First-principles data

According to DFT-LDA, GaN (wurtzite), Mg content 25% and Zr content 25% of cation sites (zero stress, one Ga24Mg12Zr12N48 SQS supercell, coherent switching path through the planar layered-hexagonal structure) (remark: not checked against measurements) has a polarisation switching barrier of 101.8 meV per formula unit, a reaction energy of polarization switching, E_final − E_initial, without dopant rearrangement of -2.1 meV per formula unit and a c-axis spontaneous polarization, half the polarization change on switching of 106.2 μC/cm².
At the HSE06 on r2SCAN+rVV10 geometries level, Pca2₁ Hf0.5Zr0.5O2 with 3.12% Ca on cation sites, compensated by vacancies on 1.56% of O sites (film orientation (111), biaxial strain -3%, one Zr16Hf15CaO63 SQS, switching path: uniform, via Pbcm, oxygen through the cation planes) (remark: not checked against measurements) shows a polarisation switching barrier of 152.8 meV per formula unit.
According to HSE06 on r2SCAN+rVV10 geometries, wurtzite GaN with Y on 4.17% of the cation sites (stress-free, one quasi-random Ga46Y2N48 cell, lowest unconstrained path found for polarization reversal in 48 formula units) (remark: not checked against measurements) has a polarisation switching barrier of 102.0 meV per formula unit.
According to DFT-LDA, wurtzite AlN with Sc on 41.7% of the cation sites ((0001) film at -3% biaxial strain, one quasi-random Al28Sc20N48 cell, uniform polarization reversal through the layered hexagonal structure) (remark: not checked against measurements) has a polarisation switching barrier of 314.0 meV per formula unit and a reaction energy of polarization switching, E_final − E_initial, without dopant rearrangement of -2.7 meV per formula unit.
According to DFT (PBEsol), wurtzite AlN with Nd on 25% of the cation sites (stress-free, one quasi-random Al36Nd12N48 cell, uniform polarization reversal through the layered hexagonal structure) (remark: not checked against measurements) has a polarisation switching barrier of 261.5 meV per formula unit, a reaction energy of polarization switching, E_final − E_initial, without dopant rearrangement of 14.6 meV per formula unit and a c-axis spontaneous polarization, half the polarization change on switching of 113.7 μC/cm².
At the r2SCAN+rVV10 level, Pca2₁ Hf0.5Zr0.5O2 with 6.25% Gd on cation sites, compensated by vacancies on 1.56% of O sites (Hf15Zr15Gd2O63 SQS (one configuration), (111) film strained biaxially by -2%, collective polarization reversal, o-t-o path) (remark: not checked against measurements) shows a polarisation switching barrier of 49.0 meV per formula unit, a reaction energy of polarization switching, E_final − E_initial, without dopant rearrangement of 27.2 meV per formula unit, a c-axis spontaneous polarization, half the polarization change on switching of 51.8 μC/cm² and an out-of-plane spontaneous polarization of 30.9 μC/cm².
According to DFT-LDA, polar orthorhombic (Pca21) ZrO2 with Mn on 3.12% of the cation sites and compensating vacancies on 1.56% of the O sites (stress-free, one quasi-random Zr31MnO63 cell, uniform polarization reversal with oxygen crossing the cation planes, through Pbcm) (remark: not checked against measurements) has a polarisation switching barrier of 126.0 meV per formula unit, a reaction energy of polarization switching, E_final − E_initial, without dopant rearrangement of 0.0 meV per formula unit and a c-axis spontaneous polarization, half the polarization change on switching of 65.3 μC/cm².
At the DFT (r2SCAN) level, boron-doped wurtzite GaN (4.17% of cation sites) (biaxially strained (+3%) (0001) film, single Ga46B2N48 SQS, coherent polarization reversal through the layered hexagonal phase) (remark: not checked against measurements) shows a polarisation switching barrier of 418.6 meV per formula unit and a reaction energy of polarization switching, E_final − E_initial, without dopant rearrangement of 0.0 meV per formula unit.
According to DFT (PBEsol), polar orthorhombic (Pca21) HfO2 ((001) film at +2% biaxial strain, lowest unconstrained path found for polarization reversal in 32 formula units) (remark: not checked against measurements; the path passes a structure below both polar states; its saddle is one of uniform reversal) has a polarisation switching barrier of 26.7 meV per formula unit.
According to DFT (PBEsol), N-substituted o-Hf0.5Zr0.5O2 (Pca2₁, polar) with N on 3.12% of anion sites and compensating vacancies on 1.56% of O sites (zero stress, single Hf16Zr16O61N2 SQS, lowest-energy unconstrained switching path found, 32 f.u. reversed) (remark: not checked against measurements) has a polarisation switching barrier of 43.1 meV per formula unit.
At the DFT (PBEsol) level, polar orthorhombic (Pca21) ZrO2 with Y on 6.25% of the cation sites and compensating vacancies on 1.56% of the O sites ((111) film at 0% biaxial strain, one quasi-random Zr30Y2O63 cell, lowest unconstrained path found for polarization reversal in 32 formula units) (remark: not checked against measurements) shows a polarisation switching barrier of 27.9 meV per formula unit.
At the DFT (PBEsol) level, Lu,Ta-codoped polar orthorhombic Hf0.5Zr0.5O2 (Pca2₁) with 12.5% Lu and 12.5% Ta on the cation sites (fully relaxed at zero stress, one Hf12Zr12Lu4Ta4O64 special quasirandom structure, uniform switching path that exchanges the polar and spacer layers) (remark: not checked against measurements; another path to the same state is lower) shows a polarisation switching barrier of 75.8 meV per formula unit.
At the r2SCAN+rVV10 level, polar orthorhombic (Pca21) HfO2 with Gd on 6.25% of the cation sites, Ti on 3.12% of the cation sites and compensating vacancies on 1.56% of the O sites (stress-free, one quasi-random Hf29Gd2TiO63 cell, uniform polarization reversal through the tetragonal structure) (remark: not checked against measurements; the tetragonal structure is distorted) shows a polarisation switching barrier of 47.2 meV per formula unit, a reaction energy of polarization switching, E_final − E_initial, without dopant rearrangement of 2.6 meV per formula unit and a c-axis spontaneous polarization, half the polarization change on switching of 48.6 μC/cm².
According to HSE06 on r2SCAN+rVV10 geometries, wurtzite GaN with Y on 33.3% of the cation sites ((0001) film at +1% biaxial strain, one quasi-random Ga32Y16N48 cell, uniform polarization reversal through the layered hexagonal structure) (remark: not checked against measurements) has a polarisation switching barrier of 290.1 meV per formula unit.
According to DFT (r2SCAN), polar orthorhombic (Pca21) Hf0.5Zr0.5O2 with Y on 6.25% of the cation sites and Ta on 6.25% of the cation sites (stress-free, one quasi-random Hf14Zr14Y2Ta2O64 cell, uniform polarization reversal with oxygen crossing the cation planes, through Pbcm) (remark: not checked against measurements) has a polarisation switching barrier of 156.2 meV per formula unit, a reaction energy of polarization switching, E_final − E_initial, without dopant rearrangement of 0.3 meV per formula unit and a c-axis spontaneous polarization, half the polarization change on switching of 68.8 μC/cm².
At the DFT (r2SCAN) level, polar orthorhombic (Pca21) ZrO2 with Ca on 3.12% of the cation sites and compensating vacancies on 1.56% of the O sites ((111) film at -3% biaxial strain, one quasi-random Zr31CaO63 cell, lowest unconstrained path found for polarization reversal in 32 formula units) (remark: not checked against measurements; the path passes a structure below both polar states) shows a polarisation switching barrier of 20.0 meV per formula unit.